| crystal | symmetry | theory | mean electron mass [m_e] |
|---|---|---|---|
| C$_{4}$H$_{5}$N$_{5}$O$_{2}$ | P2$_{1}$/c | r²SCAN+rVV10 | 7.40 |
| IrPTe | P2$_{1}$/c | r2SCAN | 0.70 |
| FeIn(BO$_{3}$)$_{2}$ | R-3 | r²SCAN+U | 22.00 |
| BaHo$_{2}$Te$_{4}$ | Pnma | r²SCAN+rVV10 | 0.42 |